First-principles data

An In atom (bonded to 4 O; to 5 O without the defect; 3.48 Å from the defect) at interstitial H (charge +1; as a hydroxyl; nearest metals Zn at 2.6 Å, In at 2.7 Å, In at 2.8 Å, Ga at 3.2 Å and Ga at 3.2 Å) in InGaZnO₄ (amorphous, low density, 5.53 g/cm³) was studied in DFT (r2SCAN) (remark: not checked against measurements; a learned potential made the glass; includes a lasting rearrangement of the glass; without the cell's charged background, about 0.2 eV higher per unit of positive charge; with the core hole its sign may differ), where its initial-state indium 1s core-electron binding energy minus its mean value in the film without defects equals 1.06 eV and its defect-induced initial-state shift in the In 1s binding energy of the same atom equals 0.28 eV.